| crystal | symmetry | system | functional | remark | γ_surf [J m⁻²] | experiment |
|---|---|---|---|---|---|---|
| Ag (111) | - | 4.8 Å thick | GGA-PBE | - | 0.7 | Ag (Fm-3m): mean surface energy 1.14 J/m² (crystal-vapor) |
| B20 MnSi (001) | P213, No. 198 | 6.8 Å thick | GGA-PBE | - | 2.0 | - |
| PdSe2 | Pa-3 | (001) surface, 9.4 Å film | PET-OMat-S (machine-learned potential) | - | 0.2 | - |
| orthorhombic NiFe (001) | Pmma, No. 51 | 17.2 Å thick | r²SCAN | - | 2.1 | - |
| W2MoSi6 | C2/m | (100) surface, 3.9 Å film | PET-OMat-S (machine-learned potential) | - | 2.2 | - |
| Ti4CN3 | C2/m | (010) surface, 7.5 Å film | rev-vdW-DF2 | doubtful: it includes the strain energy of another functional's geometry | 3.3 | - |
| cubic Cs2YAgF6 (110) | Fm-3m, No. 225 | 13.3 Å thick | GGA-PBE | - | 0.2 | - |
| cubic SrSi2 (001) | P4132, No. 213 | 6.6 Å thick | AM05 | doubtful: it includes the strain energy of another functional's geometry | 0.9 | - |
| L12 Pd3Fe | Pm-3m | (111) surface, 4.4 Å film | GGA-PBEsol | - | 1.7 | - |
| monoclinic CdBiO2Br (010) | P21/m, No. 11 | 8.4 Å thick | PBE+D3(BJ) | doubtful: it includes the strain energy of another functional's geometry | 0.6 | - |
| rhombohedral MgZnO2 (11-20) | R3m, No. 160 | 4.9 Å thick | GGA-PBE | - | 1.1 | - |
| orthorhombic TiMoCu2 (100) | Pmn21, No. 31 | 8.8 Å thick | EAM (force field) | - | 1.4 | - |
| orthorhombic Cd2Hg2ZnS5 (100) | Imm2, No. 44 | 6.1 Å thick | GGA-PBEsol | - | 0.4 | - |
| trigonal CdZnTe2 (11-20) | P3m1, No. 156 | 9.0 Å thick | GGA-PBEsol | doubtful: it includes the strain energy of another functional's geometry | 0.2 | - |
| NiO | Fm-3m | (001) surface, 8.2 Å film | GGA-PBE | doubtful: it includes the strain energy of another functional's geometry | 0.1 | - |
| tetragonal Ni6SiSe2 (100) | I4mm, No. 107 | 3.5 Å thick | GGA-PBEsol | - | 1.5 | - |
| orthorhombic W2Mo3 (010) | Fmmm, No. 69 | 8.9 Å thick | GGA-PBEsol | - | 3.3 | - |
| FeB-type HfSi (100) | - | 6.8 Å thick | GGA-PBEsol | - | 2.7 | - |
| rhombohedral InAl4P3As2 (11-20) | R3m, No. 160 | 8.0 Å thick | GGA-PBE | - | 0.7 | - |
| TiO2-B (001) | - | 6.3 Å thick | GGA-PBEsol | doubtful: it includes the strain energy of another functional's geometry | 0.6 | TiO2 (rutile, P42/mnm): mean surface energy 2.2 J/m² (surface enthalpy) |
| cubic RhSn (001) | P213, No. 198 | 10.3 Å thick | r²SCAN | - | 1.1 | - |
| hexagonal Hf2S (10-10) | P63/mmc, No. 194 | 11.6 Å thick | DFT-LDA | doubtful: it includes the strain energy of another functional's geometry | 2.3 | - |
| tetragonal LaNi2SnSi (100) | I4mm, No. 107 | 6.4 Å thick | r²SCAN | - | 1.3 | - |
| rhombohedral NiPt (10-10) | R-3m, No. 166 | 6.2 Å thick | GGA-PBEsol | doubtful: it includes the strain energy of another functional's geometry | 2.6 | - |
| trigonal GaAlInP3 (11-20) | P3m1, No. 156 | 9.9 Å thick | SevenNet-l3i5 (machine-learned potential) | - | 0.6 | - |
| orthorhombic GeSiO4 (110) | C2221, No. 20 | 10.2 Å thick | SevenNet-l3i5 (machine-learned potential) | - | 1.0 | - |
| TiP | P63/mmc | (11-20) surface, 5.2 Å film | PET-MAD-S 1.6 (machine-learned potential) | - | 1.8 | - |
| trigonal CaBe2As2 (11-20) | P-3m1, No. 164 | 3.9 Å thick | WC | doubtful: it includes the strain energy of another functional's geometry | 0.8 | - |
| orthorhombic Fe3Co (100) | Pmma, No. 51 | 7.9 Å thick | GGA-PBEsol | - | 2.8 | - |
| trigonal BAlN2 (11-20) | P3m1, No. 156 | 5.7 Å thick | PBE+D4 | - | 1.0 | - |
| tetragonal TaTe4 (110) | P4/mcc, No. 124 | 9.4 Å thick | GGA-PBEsol | doubtful: it includes the strain energy of another functional's geometry | 0.2 | - |
| K2PtC2 | P-3m1 | (11-20) surface, 12.7 Å film | r²SCAN | - | 0.5 | - |